[PBEsol] SiO2 (silica) (P3121), low-quartz structure, shear plane (10-11), shear direction [-12-10], all other stresses zero (remark: the same calculation in r2SCAN missed its lab check; the functionals may not fail in the same way; the indices depend on the axes' setting, which may be turned 180° about c from the usual one): ideal shear strength (first peak of the true stress) = 17.5 GPa
[r2SCAN+rVV10] Si(100)-(2×1) with one OH and one H on each dimer (OH all on the same side of the row) and adsorbed AlCl3, undissociated, 0.85 molecules/nm² (remark: some Bader basins are ill defined): net Bader charge on the adsorbate = 0.01 e
[r²SCAN] one Ru interstitial in porous carbon-doped oxide (SiCOH) with a methyl-to-Si ratio of 2/3, total charge -1, EF halfway between the band edges, sample mean over cells with the metal at each cell's lowest-energy site (remark: not checked against measurements; the glass is a bond-switching model): solution energy (against bulk Ru) = 5.94 eV, solution energy (against a free Ru atom) = -0.33 eV
[scalar-relativistic r2SCAN] pair of neutral Cr and Tl atoms in vacuum, lowest of the calculated electronic states: highest occupied orbital energy (1.3 Å apart) = -4.83 eV, highest occupied orbital energy (1.4 Å apart) = -4.22 eV, highest occupied orbital energy (1.5 Å apart) = -3.92 eV, highest occupied orbital energy (1.6 Å apart) = -3.93 eV, highest occupied orbital energy (1.8 Å apart) = -3.64 eV, highest occupied orbital energy (2 Å apart) = -3.41 eV